DFT results

Calculations on K on W's site in 2H-WSe2 [P63/mmc] with r2SCAN+rVV10 (remark: this charge state isn't settled) yield a distance from the K atom to its nearest neighbour, Se (charge -1) of 2.76 Å and a displacement of the K atom from the lattice site (charge -1) of 0.10 Å.